Task: estimate the r2SCAN+D3(BJ)-ATM result for the (001) surface of rock-salt HfN (space group Fm-3m) (4.5 Å film).
Answer: density of states within about 0.2 eV of the Fermi level 0.450 states/eV per atom

Q: What does PBEsol give for the (010) Cs2Rb surface (space group Fmmm, #69) (film 7.5 angstroms in thickness) (remark: doubtful)?
A: The density of states within about 0.2 eV of the Fermi level is 1.173 states/eV per atom.

Q: What does PBEsol give for the (11-20) facet of niobium phosphide (NbP) (space group P-6m2, #187) (film 8.2 angstroms in thickness)?
A: The density of states within about 0.2 eV of the Fermi level is 0.514 states/eV per atom.

Q: What does PBE+SOC give for the (001) rocksalt yttrium monosulfide surface (film 8.3 angstroms in thickness)?
A: The density of states within about 0.2 eV of the Fermi level is 0.344 states/eV per atom.

Task: estimate the PBE result for the (010) Zr2Ti2VN5 surface (space group Immm, #71) (film 8.8 angstroms in thickness) (remark: not the ground state).
Answer: density of states within about 0.2 eV of the Fermi level 0.526 states/eV per atom, spin polarisation near the Fermi level 6.90 % and largest spin moment on one atom 1.224 μB

Q: What does WC give for the (110) γ''-iron mononitride surface (film 10.5 angstroms in thickness)?
A: The density of states within about 0.2 eV of the Fermi level is 0.695 states/eV per atom.

Q: What does PBE give for C54 titanium disilicide?
A: The density of states within about 0.2 eV of the Fermi level is 0.358 states/eV per atom.

Q: What does PBEsol give for Ag2InSn (space group P21/m, #11)?
A: The density of states within about 0.2 eV of the Fermi level is 0.334 states/eV per atom.

Q: What does PBE give for the (100) ordered TaAs0.5P0.5 surface (space group Imm2, #44) (film 6.7 angstroms in thickness)?
A: The density of states within about 0.2 eV of the Fermi level is 0.457 states/eV per atom.

Task: estimate the r2SCAN result for the (110) B2 cobalt aluminide surface (film 8.0 angstroms in thickness).
Answer: density of states within about 0.2 eV of the Fermi level 0.607 states/eV per atom

Q: What does PBE give for the (0001) facet of silver (Ag) (space group R-3m, #166) (film 7.0 angstroms in thickness) (remark: doubtful)?
A: The density of states within about 0.2 eV of the Fermi level is 0.305 states/eV per atom.

Task: estimate the r2SCAN result for the (001) B20 PtAl surface (film 9.8 angstroms in thickness).
Answer: density of states within about 0.2 eV of the Fermi level 0.274 states/eV per atom

Q: What does optB86b-vdW give for Pt3SSe5 (space group Cm, #8)?
A: The density of states within about 0.2 eV of the Fermi level is 0.200 states/eV per atom.

Task: estimate the PBEsol result for CrB-type nickel monoboride.
Answer: density of states within about 0.2 eV of the Fermi level 0.284 states/eV per atom and mean Fermi velocity 4.798 10⁵ m/s

Task: estimate the r2SCAN result for the (001) NiAl2 surface (space group Immm, #71) (film 8.0 angstroms in thickness).
Answer: density of states within about 0.2 eV of the Fermi level 0.512 states/eV per atom

Q: What does WC give for the (11-20) surface of Ba2N (space group R-3m) (9.9 Å film)?
A: The density of states within about 0.2 eV of the Fermi level is 0.456 states/eV per atom.